cassiterite (stannic oxide), gallium–fluorine defect pair (GaSn–FO), charge +1, spin 1/2, about Cs symmetry, nucleus: Sn with 6 O at 2.05 to 2.10 Å, 4.71 Å from the atom with the most spin, mean of 2 alike / PBEsol on HSE06 geometries / net spin on the atom (in its Voronoi cell) -0.001 electrons
adsorbed MoO on the Si-terminated (110) surface of Mo3Si at a preadsorbed Si coverage of 14.8 atoms nm⁻², slab cell with a surface area of 1.35 nm² / RPBE//rev-vdW-DF2 (remark: the same calculation in rev-vdW-DF2 missed its lab check on clean surfaces; the surface itself rearranges; an adsorbed state may be short-lived; the layer has a lower arrangement that the search missed) / formation energy (against Mo(s), H2O(g) and H2(g)) -0.23 eV / change in adsorption energy from the clean surface (positive if weaker) -0.34 eV
amorphous indium-gallium oxide (2:1 In:Ga), In atom (bonded to 6 O; 3.98 Å from the defect) at an O vacancy with one H 4.4 Å away (charge +1; as H on metal; the missing O was bonded to 1 In and 2 Ga; the metals nearest to the vacant site are Ga at 2.1 Å, Ga at 2.5 Å, In at 2.7 Å, In at 3.1 Å and Ga at 3.2 Å) / HSE06 on r2SCAN geometries (remark: such values missed their lab check, which had only other elements; a learned potential made the glass) / quadrupole coupling C_Q of ¹¹⁵In 130 MHz
ordered Mg0.5Zn0.5O (Pmc2_1, No. 26), interstitial sodium atom (Na_i), chemically ordered alloy / HSE06 / distance from the Na atom to its nearest neighbour, O (charge +1) 2.16 Å
amorphous gallium-zinc oxide (1:1 Ga:Zn), Zn atom (bonded to 5 O; 3.50 Å from the defect) at an O vacancy (charge +2; the missing O was bonded to 1 Ga and 3 Zn; nearest metals Ga at 2.1 Å, Zn at 2.7 Å, Zn at 2.8 Å, Zn at 2.9 Å and Ga at 3.2 Å) / LAK on r2SCAN geometries (remark: such values missed their lab check; a learned potential made the glass; includes a lasting rearrangement of the glass) / quadrupole coupling C_Q of ⁶⁷Zn 35.2 MHz
gaseous Si(nBu)F3, name: butyltrifluorosilane / binary-encounter-Bethe (BEB) theory on G0W0 levels//ωB97X-D3(BJ) (remark: this method missed its lab check) / peak total electron-impact ionization cross section 16.5 Å²
4H-silicon carbide, gallium–chlorine defect pair (GaSi–ClC), 4H polytype, charge +1, spin 1/2, on the hexagonal site of C and the hexagonal site of Si, about Cs symmetry, nucleus: Ga with 3 C at 1.93 Å and 1 Cl at 2.36 Å, part of the defect, 3.9 Å from the atom with the most spin / DD-PBE0 on HSE06 geometries / quadrupole coupling eQVzz/h of ⁶⁹Ga 105 MHz / net spin on the atom (in its Voronoi cell) 0.000 electrons
the reaction SiH(CH3)3* → Si(CH3)3* + H* on Ir(111) precovered with 7.8 CH3 per nm², 1.03 nm² cell / harmonic transition-state theory on RPBE//rev-vdW-DF2 (remark: the barrier may be too high, as the path starts above the reactants' lowest state; the layer rearranges into a higher form than its reference, and a lower one may exist; may be too fast, as any rise to the separated fragments isn't counted) / log10 of the reaction probability per collision from the gas (300 °C, if the layer doesn't block it) -33.8